Computed values

r2SCAN+D3(BJ) run on 6R-calcium disilicide in R3̄m, point defect Sn_Si (site 1 of 2), 1 of 16 replaced (remark: doubtful: it includes the strain energy of another functional's geometry) finished: substitutional energy = 0.6 eV
GGA-PBE run on HfPtS₂Se₂ in Pm, point defect Sb_Se (next to 2 Hf and 1 Pt), 1 of 8 replaced (remark: doubtful: it includes the strain energy of another functional's geometry) finished: substitutional energy = 1.4 eV
PET-OMAD-S (machine-learned potential) run on GaSb (gallium antimonide) in P3m1, point defect Cd_Ga, 1 of 18 replaced finished: substitutional energy = 0.6 eV
GGA-PBE run on α-silicon nitride, point defect S_N (site 3 of 4), 1 of 16 replaced (remark: doubtful) finished: substitutional energy = 5.0 eV
DFT-LDA run on LiBGeO₄ in I4̄, point defect Hg_Li, doped at 1 in 8, biaxially strained by -1.2% in the (001) plane (remark: doubtful: it includes the strain energy of another functional's geometry) finished: substitutional energy = 6.2 eV
GGA-PBE run on zinc-blende InAs in F-43m, Se substituting for As, 1 in 16 finished: substitutional energy = -0.1 eV
PET-OMAD-S (machine-learned potential) run on CdSiCTe in P3m1, Al substituting for Si, 1 in 9 finished: substitutional energy = -0.4 eV
PET-OMat-S (machine-learned potential) run on ordered Ge₀.₈₇₅Si₀.₁₂₅ in P3m1, point defect Mn_Si, 1 of 4 replaced finished: substitutional energy = 1.6 eV
GGA-PBEsol run on BaPtSi₃ in I4mm, point defect Rb_Ba, 1 of 5 replaced finished: substitutional energy = 2.3 eV
MACE-MPA-0 (machine-learned potential) run on VCo₂Si₆ in P3̄m1, point defect Sn_Si (next to 1 Co, 3 Si and 3 V), 1 of 24 replaced finished: substitutional energy = 0.4 eV
PET-OMat-S (machine-learned potential) run on ordered Cd₀.₅Hg₀.₅Te in R3m, point defect Au_Hg, 1 of 7 replaced finished: substitutional energy = 0.4 eV
GGA-PBEsol run on CoF₂ (cobalt(II) fluoride) in P4₂/mnm, point defect Fe_Co, doped at 1 in 8, biaxially strained by -1.6% in the (001) plane finished: substitutional energy = -0.6 eV
MACE-MPA-0 (machine-learned potential) run on TiRu₃O₈ in Cmmm, point defect Cl_O (site 3 of 3), 1 of 16 replaced finished: substitutional energy = 1.8 eV
GGA-PBE run on Nb5C2N3 in Cm, Hf substituting for Nb (site 3 of 5), 1 in 15 finished: substitutional energy = 0.2 eV
SevenNet-l3i5+D3(BJ) (machine-learned potential) run on SnPtS₃Se in Pm, vanadium atom occupying a tin lattice site, 1 of 4 replaced finished: substitutional energy = -0.9 eV
PET-OMat-S+D3(BJ) (machine-learned potential) run on Mg₆As₂BiSb in Fmm2, point defect Se_As, 1 of 10 replaced finished: substitutional energy = -0.5 eV